{"compound": "ZnSn2PbSe2S2", "space_group": "P1", "method": "r2SCAN", "remark": "doubtful: it includes the strain energy of another functional's geometry", "PbSn2ZnS4–PbSn2ZnSe4 mixing energy (Cm endmembers as reference) [meV atom⁻¹]": 6.481}